{"formula": "Al0.7La0.3O1.5/GaN", "xc": "r2SCAN with hybrid band edges", "remark": "a learned potential made the glass", "valence band offset (hole barrier) [eV]": 0.891}
{"formula": "TbN(100) [Fm-3m]/HfZrO4(101) [P-1] [baddeleyite (-101)] heterojunction", "xc": "r2SCAN+rVV10 with HSE06 band edges", "remark": "4f levels left out", "barrier height for holes going from TbN to HfZrO4 [eV]": 2.72, "barrier height for electrons going from HfZrO4 to TbN [eV]": -1.92}
{"formula": "AlZr3C2 MAX phase", "xc": "r²SCAN", "compression modulus [GPa]": 150}
{"formula": "HfSiS(001) [P4/nmm]/Mg(0001) [P6_3/mmc]", "xc": "r2SCAN+rVV10", "separation work [J/m²]": 0.667, "smallest cross-interface atomic separation [Å]": 2.49, "work function of HfSiS minus that of Mg [eV]": 0.882}
{"formula": "C(0001) [P6_3/mmc] on AgI(110) [F-43m]", "xc": "r2SCAN+rVV10 with HSE06 band edges", "remark": "this method failed a lab check: a barrier's change between two metals on one substrate", "Schottky barrier Φ_n [eV]": 0.603, "Schottky barrier Φ_p [eV]": 1.67}
{"formula": "Pnma Fe3C(110) on Fd-3m NdMg2(100)", "xc": "r2SCAN+rVV10", "separation work [J/m²]": 2.77, "smallest cross-interface atomic separation [Å]": 2.51, "work function of Fe3C minus that of NdMg2 [eV]": 1.36}
{"formula": "Pb in contact with CdTe(001)", "xc": "r²SCAN", "γ_int [J/m²]": 0.298}
{"formula": "Sc2O3(100) [Ia-3]/CsF(100) [Fm-3m] heterojunction", "xc": "r2SCAN+rVV10 with HSE06 band edges", "barrier height for holes going from Sc2O3 to CsF [eV]": 2.46, "barrier height for electrons going from CsF to Sc2O3 [eV]": 0.799}
{"formula": "SnS/CdPSe3 van der Waals heterostructure", "xc": "HSE06 with r2SCAN's spin-orbit shift", "theoretical E_g(CdPSe3) [eV]": 2.37, "theoretical E_g(SnS) [eV]": 2.13}
{"formula": "Au(001)/tetragonal zirconia-type ZrO2(101) interface", "xc": "r2SCAN+rVV10", "remark": "this method failed a lab check: a work of adhesion's change between two substrates", "ideal work of separation (W_sep) [J/m²]": 0.800, "work of adhesion (capped at twice the metal surface energy) [J/m²]": 0.799, "Young's contact angle [degrees]": 115}
{"formula": "ScNiSb(100) [F-43m]/Ge(100) [Fd-3m] heterojunction", "xc": "r2SCAN+rVV10 with HSE06 band edges", "barrier height for holes going from ScNiSb to Ge [eV]": -0.138, "barrier height for electrons going from Ge to ScNiSb [eV]": -0.448}
{"formula": "V2O5(001) [P2_1/m]/SrF2(111) [Fm-3m] heterojunction", "xc": "r2SCAN+rVV10 with HSE06 band edges", "barrier height for holes going from V2O5 to SrF2 [eV]": -0.626, "barrier height for electrons going from SrF2 to V2O5 [eV]": -6.86}
{"formula": "GaAs(110) [F-43m]/HfO2(110) [Fm-3m]", "xc": "r2SCAN+rVV10", "separation work [J/m²]": 0.773, "smallest cross-interface atomic separation [Å]": 1.85, "interface dipole [eV]": 1.80}
{"formula": "Pt(111) [Fm-3m]/Nb5Te4(110) [I4/m]", "xc": "r2SCAN+rVV10", "separation work [J/m²]": 2.42, "smallest cross-interface atomic separation [Å]": 2.60, "work function of Pt minus that of Nb5Te4 [eV]": 1.95}
{"formula": "AlTa3C2", "sg": "P6_3/mmc, no. 194", "xc": "r2SCAN, harmonic", "lowest zone-center optical phonon frequency from r2SCAN (imaginary modes shown as negative) [1/cm]": 50, "maximum Γ-point phonon frequency ω_max (r²SCAN, no non-analytic term correction) [1/cm]": 698, "softest cell-doubling zone-boundary phonon in r2SCAN (imaginary frequencies given as negative) [1/cm]": 32, "largest imaginary phonon frequency (r2SCAN, given as negative, 0 if none) [1/cm]": 0, "r²SCAN maximum phonon frequency ω_max [1/cm]": 703, "mean vibrational frequency from the r²SCAN functional [1/cm]": 339}
{"formula": "ScSi in contact with AlAs(110)", "xc": "r²SCAN", "γ_int [J/m²]": -0.0302}
{"formula": "Bi2Pt2Sr", "sg": "P2_1/m, no. 11", "xc": "r2SCAN+rVV10", "theoretical density [g cm⁻³]": 11.81, "cohesion energy [eV atom⁻¹]": 4.47, "DOS at the Fermi level [per eV per atom]": 0.40}
{"formula": "Ir in contact with CdS(0001)", "xc": "r2SCAN with HSE06 band edges", "remark": "this method failed a lab check: a barrier's change between two contacts on one III–V crystal; this method failed a lab check: a barrier's change between two nitrides or other such compounds on Si or Ge", "Schottky barrier Φ_n [eV]": -0.618, "Schottky barrier Φ_p [eV]": 2.78}
{"formula": "hexagonal CdTe", "xc": "r2SCAN+rVV10", "theoretical density [g cm⁻³]": 5.75, "signed distance to the hull of all other phases (positive above) [meV/atom]": -285, "cohesion energy [eV atom⁻¹]": 2.43, "measured": "density = 5.9 g/cm³ (wurtzite, 300 K); CdTe (F-43m): cohesive energy = 2.06 eV per atom (heats of formation)"}
{"formula": "P6/mmm YCu5(10-10) on P6/mmm YGa2(11-20)", "xc": "r2SCAN+rVV10", "separation work [J/m²]": 2.87, "smallest cross-interface atomic separation [Å]": 2.35, "work function of YCu5 minus that of YGa2 [eV]": -0.0933}
{"formula": "Bi2Te2S/MoTeS van der Waals heterostructure", "xc": "r2SCAN+rVV10 with HSE06 band edges", "barrier height for electrons going from MoTeS to Bi2Te2S [eV]": -0.208}
{"formula": "Mo3Ga(110) [Pm-3n]/HfO2(110) [Fm-3m], coincidence cell 2", "xc": "r2SCAN+rVV10", "remark": "this method failed a lab check: work of separation", "separation work [J/m²]": 2.44}
{"formula": "Ti2GaN(0001) [P6_3/mmc]/CuGaTe2(103) [I-42d]", "xc": "r2SCAN+rVV10", "remark": "this method failed a lab check: work of separation", "separation work [J/m²]": 2.87}
{"formula": "MgTi2O5(001) [Cmcm]/BaAgSb(10-10) [P6_3/mmc]", "xc": "r2SCAN+rVV10", "separation work [J/m²]": 0.490, "smallest cross-interface atomic separation [Å]": 2.25, "interface dipole [eV]": -0.609}